Computed values

* SiAsTe3 (R-3), at 300 K: r2SCAN+rVV10 frequency below which heat is carried (50%) 25 cm-1, frequency below which heat is carried (90%) 60 cm-1